DFT results

* monoclinic Sc5SeS5 (100) [No. 12], 16.4 Å film: HISS DOS near E_F (about ±0.2 eV) 0.260 states/eV per atom